Calculated properties

RPBE//r²SCAN+rVV10 predicts that the removal of one surface atom as SiCl(g) on H-passivated Si(111) slab, one H per top Si atom, with 0.9 HCl per square nanometre adsorbed on it (periodic surface cell, 1.15 nm² in area) (remark: not checked against measurements; a rebuilt layer, which a real surface needn't reach; an upper bound) has a lowest removal energy found among the sites, with any ligands supplied by the surface of 5.18 eV.